DFT results

## monoclinic (P21/c) HfO2 with La on 12.5% of the cation sites, Ce on 6.25% of the cation sites and compensating vacancies on 3.12% of the O sites, stress-free, one quasi-random Hf26La4Ce2O62 cell
DFT (PBEsol) results
remark: not checked against measurements
shortest edge of the pseudocubic cell: 5.179 Å
middle edge of the pseudocubic cell: 5.250 Å
longest edge of the pseudocubic cell: 5.350 Å

## orthorhombic Hf0.5Zr0.5O2 (space group Pbca, antipolar), epitaxially strained to the (111) plane of the polar phase at +3% biaxial strain, in its own lowest-energy orientation, single Hf16Zr16O64 SQS
r²SCAN+rVV10 results
remark: not checked against measurements
shortest edge of the pseudocubic cell: 5.090 Å
middle edge of the pseudocubic cell: 5.122 Å
longest edge of the pseudocubic cell: 5.306 Å

## tetragonal polymorph of HfO2 (P42/nmc), in-plane lattice fixed to the polar phase's (101) plane at +2% biaxial strain, most stable orientation of this phase
r2SCAN meta-GGA results
remark: not checked against measurements; the tetragonal cell is distorted, and is tetragonal only on average
shortest edge of the pseudocubic cell: 5.051 Å
middle edge of the pseudocubic cell: 5.130 Å
longest edge of the pseudocubic cell: 5.199 Å

## antipolar orthorhombic (Pbca) ZrO2 with Gd on 6.25% of the cation sites and compensating vacancies on 1.56% of the O sites, clamped to the polar phase's (001) plane at +1% biaxial strain, in its own lowest orientation, one quasi-random Zr30Gd2O63 cell
r2SCAN meta-GGA results
remark: not checked against measurements
shortest edge of the pseudocubic cell: 5.033 Å
middle edge of the pseudocubic cell: 5.150 Å
longest edge of the pseudocubic cell: 5.345 Å

## antipolar orthorhombic (Pbca) ZrO2 with Mg on 3.12% of the cation sites and compensating vacancies on 1.56% of the O sites, stress-free, one quasi-random Zr31MgO63 cell
r²SCAN+rVV10 results
remark: not checked against measurements
shortest edge of the pseudocubic cell: 5.031 Å
middle edge of the pseudocubic cell: 5.095 Å
longest edge of the pseudocubic cell: 5.251 Å

## monoclinic (P21/c) ZrO2 with Ca on 3.12% of the cation sites and compensating vacancies on 1.56% of the O sites, clamped to the polar phase's (001) plane at 0% biaxial strain, in its own lowest orientation, one quasi-random Zr31CaO63 cell
r2SCAN meta-GGA results
remark: not checked against measurements
shortest edge of the pseudocubic cell: 5.076 Å
middle edge of the pseudocubic cell: 5.288 Å
longest edge of the pseudocubic cell: 5.326 Å

## In-doped tetragonal (P42/nmc) HfO2 with In on 12.5% of cation sites and compensating vacancies on 3.12% of O sites, zero stress, one Hf28In4O62 special quasirandom structure (SQS)
DFT-LDA results
remark: not checked against measurements; the tetragonal cell is distorted, and is tetragonal only on average
shortest edge of the pseudocubic cell: 5.031 Å
middle edge of the pseudocubic cell: 5.038 Å
longest edge of the pseudocubic cell: 5.078 Å

## Ca-doped tetragonal (P42/nmc) Hf0.5Zr0.5O2 with Ca on 3.12% of cation sites and compensating vacancies on 1.56% of O sites, epitaxially strained to the (001) plane of the polar phase at -3% biaxial strain, in its own lowest-energy orientation, single Zr16Hf15CaO63 SQS
DFT (PBEsol) results
remark: not checked against measurements
shortest edge of the pseudocubic cell: 4.888 Å
middle edge of the pseudocubic cell: 5.088 Å
longest edge of the pseudocubic cell: 5.213 Å

## antipolar orthorhombic (Pbca) ZrO2 with La on 3.12% of the cation sites and F on 1.56% of the anion sites, stress-free, one quasi-random Zr31LaO63F cell
DFT (PBEsol) results
remark: not checked against measurements
shortest edge of the pseudocubic cell: 5.047 Å
middle edge of the pseudocubic cell: 5.095 Å
longest edge of the pseudocubic cell: 5.260 Å

## Y-doped tetragonal (P42/nmc) HfO2 with Y on 18.8% of cation sites and compensating vacancies on 4.69% of O sites, zero stress, one Hf26Y6O61 special quasirandom structure (SQS)
HSE06 hybrid DFT results
remark: not checked against measurements; the tetragonal cell is distorted, and is tetragonal only on average; nearer to cubic than to tetragonal
shortest edge of the pseudocubic cell: 5.118 Å
middle edge of the pseudocubic cell: 5.126 Å
longest edge of the pseudocubic cell: 5.149 Å

## monoclinic Hf0.5Zr0.5O2, space group P21/c, doped with chromium (18.8% of cation sites) and containing 4.69% compensating oxygen vacancies, zero stress, one Hf13Zr13Cr6O61 special quasirandom structure (SQS)
HSE06 hybrid DFT results
remark: not checked against measurements
shortest edge of the pseudocubic cell: 5.106 Å
middle edge of the pseudocubic cell: 5.115 Å
longest edge of the pseudocubic cell: 5.273 Å

## monoclinic ZrO2, space group P21/c, doped with lanthanum (6.25% of cation sites) and containing 1.56% compensating oxygen vacancies, epitaxially strained to the (111) plane of the polar phase at +2% biaxial strain, in its own lowest-energy orientation, single Zr30La2O63 SQS
r²SCAN+rVV10 results
remark: not checked against measurements
shortest edge of the pseudocubic cell: 5.015 Å
middle edge of the pseudocubic cell: 5.169 Å
longest edge of the pseudocubic cell: 5.362 Å